Simulation summary

ordered ZnTe0.25Se0.25S0.5 (#111) was studied in SCAN, where its enthalpy of formation equals -0.76 eV per atom.

Within r2SCAN+D3(BJ), a sheet of 2H-TaS2 (P63/mmc) (1 layer) is found to have an enthalpy of formation of -1.19 eV per atom.

Within r2SCAN+D3(BJ), ordered Ta0.5Nb1.5O5 (#6) (remark: doubtful: it includes the strain energy of another functional's geometry) is found to have an enthalpy of formation of -2.92 eV per atom.

marcasite-type ruthenium ditelluride (#58) was studied in DFT (PBE) (remark: doubtful), where its enthalpy of formation equals -0.34 eV per atom. Measurements on RuTe2 (pyrite type, Pa-3) find a formation enthalpy of -179 kJ/mol (298 K).

Within PBE+D3(BJ), PdNb2S3Se3 (#8) is found to have an enthalpy of formation of -0.81 eV per atom.

ordered Ba0.75Sr0.25FCl (#107) was studied in SevenNet-l3i5 (machine-learned potential), where its enthalpy of formation equals -3.30 eV per atom.

Within DFT (PBEsol), Y3Th (#221) is found to have an enthalpy of formation of 0.04 eV per atom.

NbVN2 (#25) was studied in r2SCAN meta-GGA, where its enthalpy of formation equals -1.31 eV per atom.